{"formula": "CoPt₂W", "sg": "Cmcm, orthorhombic", "xc": "DFT (PBEsol)", "lattice parameter along the a axis [angstrom]": 5.336, "b [angstrom]": 9.469, "lattice constant c [angstrom]": 4.385, "ρ_calc [g cm⁻³]": 18.97, "mean nearest-neighbor separation [angstrom]": 2.630, "shortest W–neighbor distance in the first coordination shell [angstrom]": 2.629}
{"formula": "ClLa₂O₄Sm", "sg": "P4/mmm, tetragonal", "xc": "SOGGA", "E_form [eV/atom]": -3.2}